Task: estimate the DFT-r2SCAN result for an In atom (bonded to 6 O; 3.42 Å from the defect) at an O vacancy (charge 0; the missing O was bonded to 1 In, 1 Ga and 1 Zn; nearest metals Ga at 1.5 Å, Zn at 1.8 Å, In at 1.8 Å, In at 3.4 Å and Zn at 3.4 Å) in amorphous InGaZnO4 quenched at 3 K/ps (remark: not checked against measurements; a learned potential made the glass; with the core hole its sign may differ).
Answer: initial-state In 1s core-level binding energy shift relative to the In average in the defect-free film -0.23 eV and initial-state In 1s core-level shift (CLS) from the same atom's binding energy in the pristine structure -0.04 eV